First-principles data

- trigonal TiSi3C4 (P3m1): PET-OMAD-S+D3(BJ) (machine-learned potential) shear modulus (Hill average) 110.2 GPa, Young's modulus (Hill average) 279.7 GPa, elastic constant C11 402.7 GPa, elastic constant C12 109.9 GPa, elastic constant C13 92.20 GPa, elastic constant C33 419.6 GPa
- tetragonal CdHgS2 (P-4m2): PET-OMAD-S (machine-learned potential) shear modulus (Hill average) 15.78 GPa, Young's modulus (Hill average) 43.48 GPa, energy of mixing from HgS and CdS in the F-43m structure 2.903 meV/atom, Poisson's ratio (Hill average) 0.378, longitudinal speed of sound in a polycrystal 3.583 km/s, transverse speed of sound in a polycrystal 1.588 km/s
- rhombohedral In2Ga2AlP5 (R3m): PET-OMAD-S (machine-learned potential) shear modulus (Hill average) 36.36 GPa, Young's modulus (Hill average) 93.45 GPa, elastic constant C11 126.6 GPa, elastic constant C12 47.74 GPa, elastic constant C13 40.08 GPa, elastic constant C33 143.6 GPa
- monoclinic HfTiNb4Mn2P4 (Pm): MACE-MPA-0 (machine-learned potential) shear modulus (Hill average) 77.48 GPa, Young's modulus (Hill average) 201.3 GPa, highest zone-centre vibration of the computed cell 443.7 cm⁻¹, energy of mixing from HfNb2MnP2 and TiNb2MnP2 in the Pmn21 structure -0.665 meV/atom, Poisson's ratio (Hill average) 0.299, longitudinal speed of sound in a polycrystal 5.864 km/s
- cubic InGa3Sb4 (P-43m): SevenNet-l3i5 (machine-learned potential) shear modulus (Hill average) 16.38 GPa, Young's modulus (Hill average) 41.45 GPa, highest zone-centre vibration of the computed cell 176.6 cm⁻¹, energy of mixing from InSb and GaSb in the F-43m structure -0.447 meV/atom, Poisson's ratio (Hill average) 0.265, Vickers hardness (empirical estimate) 2.474 GPa
- rock-salt ScN (Fm-3m): PET-OMAD-S (machine-learned potential) shear modulus (Hill average) 162.2 GPa, Young's modulus (Hill average) 379.6 GPa, elastic constant C11 404.2 GPa, elastic constant C12 85.39 GPa, elastic constant C44 164.2 GPa, Poisson's ratio (Hill average) 0.170
- orthorhombic GaBSbP (I212121): PET-OMat-S (machine-learned potential) shear modulus (Hill average) 52.53 GPa, Young's modulus (Hill average) 130.7 GPa, highest zone-centre vibration of the computed cell 619.9 cm⁻¹, energy of mixing from GaBP2 and GaBSb2 in the P-4m2 structure 29.78 meV/atom, Poisson's ratio (Hill average) 0.243, Vickers hardness (empirical estimate) 7.932 GPa
- orthorhombic GePb3C3Sn (Pmm2): MACE-MPA-0 (machine-learned potential) shear modulus (Hill average) 34.62 GPa, Young's modulus (Hill average) 90.65 GPa, highest zone-centre vibration of the computed cell 468.9 cm⁻¹, Poisson's ratio (Hill average) 0.309, longitudinal speed of sound in a polycrystal 3.837 km/s, transverse speed of sound in a polycrystal 2.017 km/s